Computed values

HSE06@PBE gives a 2D sheet of orthorhombic Sb2Te3 in Pnma, #62 (1-layer slab) an ionization potential of 5.00 eV. r²SCAN gives Ga substituting for In (site 2 of 6) in In6AlAs7 in P1 (1 in 12) a calculated widest gap near the Fermi level of 0.405 eV and a calculated gap between filled and empty levels of 0.405 eV. DFT-LDA gives RuRhCoAl3 in Amm2 a density of states within about 0.2 eV of the Fermi level of 0.283 states/eV per atom. HSE06@PBE gives the (10-10) surface of α-NaS in P-62m (17.7 Å film) an electron affinity of 2.95 eV. GGA-PBE predicts that the (001) fcc Cu surface (14.5 Å slab) has a density of states within about 0.2 eV of the Fermi level of 0.322 states/eV per atom. r²SCAN predicts that the (010) surface of Nb2O5 in Pmmn (6.4 Å film) has an electron affinity of 3.74 eV. In the lab, Nb2O5 (phase not stated) shows an electron affinity of 4.25 eV (from conduction band minimum versus vacuum). GGA-PBE predicts that Ti2N2O in Cmc21 has a volume of 16.7 Å³/atom. PBE+D3 gives a neutral vacancy on the Si sublattice in tetragonal PbSiC2 in P-4m2, #115 (32-atom host supercell) (remark: doubtful: the moment doesn't fit the electron count, so bands are partly filled on this k-mesh) a net spin moment of the cell of 3.45 μB and a largest spin moment on one atom of 0.322 μB. optB88-vdW gives the (100) polar orthorhombic ZrO2 surface (7.9 Å slab) (remark: doubtful: it includes the strain energy of another functional's geometry) a surface energy of 1.55 J/m2. Experiment gives ZrO2 (amorphous) a mean surface energy of 0.7 J/m² (surface enthalpy, derived from experimental data). SevenNet-l3i5+D3(BJ) (machine-learned potential) predicts that a sheet of WSSe in Pm (2 layers) has a cleavage energy of 0.53 J/m2. optB86b-vdW predicts that orthorhombic TiWSi4 in F222, #22 has a density of states within about 0.2 eV of the Fermi level of 0.322 states/eV per atom. GGA-PBEsol gives a Bi dopant on a Si site in rhombohedral ordered Ge1.5Si1.5N4 in R3, #146 (1-in-6 replacement) (remark: doubtful: the moment doesn't fit the electron count, so bands are partly filled on this k-mesh) a net spin moment of the cell of 0.777 μB and a largest spin moment on one atom of 0.150 μB.